Calculated properties

[r2SCAN+U] Cr₂TiO₅ (space group No. 63): magnetization M = 0.75 μB per atom
[DFT (r2SCAN)] Pt₅ZnP (space group No. 123): magnetization M = 0.00 μB per atom
[DFT (r2SCAN)] Ho₂Rh₃Sn₅ (space group No. 36) (remark: 4f moments left out): magnetization M = 0.00 μB per atom
[DFT (r2SCAN)] Ti₆Al₂H (space group No. 225): magnetization M = 0.00 μB per atom